Calculated properties

We ran r²SCAN on HfTiZn (space group I4mm, tetragonal) and found that its Bader partial charge averaged over Hf sites is 0.27 e, its Bader partial charge averaged over Ti sites is 0.88 e and its Bader partial charge averaged over Zn sites is -1.14 e. When Ni2S3 (space group R-3c) is calculated with r²SCAN, the Bader partial charge averaged over Ni sites is 0.74 e and the Bader partial charge averaged over S sites is -0.49 e.